Calculated properties

When the (001) facet of orthorhombic strontium magnesium oxide SrMgO2 (Pnma, orthorhombic) (17.1 Å film) is calculated with DFT (PBE), the electron affinity is 2.83 eV.

When the neutral Cu interstitial in monoclinic GeSi4 (Cm, monoclinic) (30-atom cell) is calculated with DFT (PBE), the largest shift of a host atom is 0.061 Å.

We ran DFT (PBEsol) on the (100) facet of orthorhombic GeSi3 (Pmn2_1, orthorhombic) (3.9 Å film, hydrogen-capped) and found that its ionization energy is 5.01 eV.

When P replacing Se in hexagonal Ga2TeSe (P6_3mc, hexagonal) (1 in 8) is calculated with PBE+D3(BJ) (remark: doubtful: the moment doesn't fit the electron count, so bands are partly filled on this k-mesh), the net spin moment of the cell is 0.556 μB and the largest spin moment on one atom is 0.048 μB.